Computed values

[r2SCAN+rVV10] bilayer WSe2 (0° twist, halfway between AbA BcB and AbA CaC), stacking listed bottom to top, anions in uppercase, symmetric dual-gate doping, electronic temperature 300 K, fixed atomic positions (remark: not checked against measurements): electronic free energy relative to AbA BcB stacking at a hole density of 3×10¹³ cm⁻² = 15.17 meV per unit cell, electronic free energy relative to AbA BcB stacking at a hole density of 1×10¹³ cm⁻² = 14.72 meV per unit cell, electronic free energy relative to AbA BcB stacking at a hole density of 0.3×10¹³ cm⁻² = 14.49 meV per unit cell, electronic free energy relative to AbA BcB stacking with no carriers = 14.38 meV per unit cell, electronic free energy minus that of the AbA BcB-stacked structure, both doped with 0.3×10¹³ electrons per square centimeter = 14.39 meV per unit cell, electronic free energy minus that of the AbA BcB-stacked structure, both doped with 1×10¹³ electrons per square centimeter = 14.38 meV per unit cell
[r2SCAN+rVV10] bilayer MoS2 (0° twist, halfway between AbA BcB and AbA CaC), stacking listed bottom to top, anions in uppercase, symmetric dual-gate doping, electronic temperature 300 K, fixed atomic positions (remark: not checked against measurements): electronic free energy relative to AbA BcB stacking at a hole density of 3×10¹³ cm⁻² = 15.45 meV per unit cell, electronic free energy relative to AbA BcB stacking at a hole density of 1×10¹³ cm⁻² = 14.89 meV per unit cell, electronic free energy relative to AbA BcB stacking at a hole density of 0.3×10¹³ cm⁻² = 14.63 meV per unit cell, electronic free energy relative to AbA BcB stacking with no carriers = 14.52 meV per unit cell, electronic free energy minus that of the AbA BcB-stacked structure, both doped with 0.3×10¹³ electrons per square centimeter = 14.53 meV per unit cell, electronic free energy minus that of the AbA BcB-stacked structure, both doped with 1×10¹³ electrons per square centimeter = 14.54 meV per unit cell